DFT results

With HSE06 on r2SCAN geometries, we obtain for a Zn atom (with a share of the trapped electrons; neighbours O at 1.99, 1.99 and 2.02 Å; nearest metal Zn at 2.43 Å; 1.76 Å from the defect) at an O vacancy holding one H (charge -1; as H on metal; the missing O was bonded to 4 Zn; nearest metals Zn at 1.8 Å, Zn at 1.8 Å, Zn at 2.0 Å, Zn at 2.2 Å and Ga at 3.1 Å) in amorphous gallium zinc oxide with an atomic Ga:Zn ratio of 1:2 (remark: such values missed their lab check; a learned potential made the glass; it may ionize in a larger cell; metals trap two of the electrons, and in HSE06 such forms are almost never as stable as charge +1) a zinc-67 quadrupolar coupling C_Q of 12.0 MHz and a quadrupolar asymmetry of 0.23.
Calculations on a Zn atom (bonded to 4 O; 3.85 Å from the defect) at an O vacancy (charge +2; the missing O was bonded to 2 Ga and 1 Zn; nearest metals Ga at 1.9 Å, Zn at 2.2 Å, Zn at 3.3 Å, Zn at 3.5 Å and Zn at 3.5 Å) in amorphous gallium zinc oxide with an atomic Ga:Zn ratio of 1:5 with r2SCAN (remark: such values missed their lab check; a learned potential made the glass; includes a lasting rearrangement of the glass) yield a zinc-67 quadrupolar coupling C_Q of 29.9 MHz and a quadrupolar asymmetry of 0.78.